First-principles data

## monoclinic ordered In₀.₇₅Ga₀.₂₅Te₀.₂₅Se₀.₅S₀.₂₅ in Cm, monoclinic, Cm-type order, 0% pairs of dissimilar atoms
r²SCAN+D3(BJ) results
relative energy vs. Pm ordering: 17.34 meV atom⁻¹

## monoclinic MnFe₅CoGe in P2/m, monoclinic, P2/m-type order, 29% pairs of dissimilar atoms
r²SCAN results
remark: doubtful
relative energy vs. Pm ordering: 30.00 meV atom⁻¹

## orthorhombic ordered BaPdSe₀.₅S₁.₅ in Ima2, orthorhombic
r²SCAN results
relative energy vs. Pm ordering: -1.021 meV atom⁻¹

## orthorhombic ordered ZnS₀.₅Se₀.₅ in Cmc2₁, orthorhombic
r²SCAN results
relative energy vs. Pm ordering: 2.252 meV atom⁻¹

## triclinic ordered BaZnSe₁.₅S₀.₅ in P1, triclinic
HSE results
relative energy vs. Pm ordering: 1.275 meV atom⁻¹

## monoclinic InBiSb₂S₃Te₃ in Cm, monoclinic, Cm-type order, 67% pairs of dissimilar atoms
PBE0 results
remark: doubtful: it includes the strain energy of another functional's geometry
relative energy vs. Pm ordering: 0.327 meV atom⁻¹

## monoclinic Pb₃GeSe₄ in Pm, monoclinic, ordered variant in P1
N12 results
remark: doubtful: it includes the strain energy of another functional's geometry
relative energy vs. Pm ordering: -0.035 meV atom⁻¹

## monoclinic ordered MoS₀.₅Se₁.₅ in Cm, monoclinic
r²SCAN+rVV10 results
relative energy vs. Pm ordering: 17.43 meV atom⁻¹

## monoclinic NbPtAg₃Pd in Pm, monoclinic, ordered variant in Amm2
DFT-LDA results
remark: doubtful: it includes the strain energy of another functional's geometry
relative energy vs. Pm ordering: -5.025 meV atom⁻¹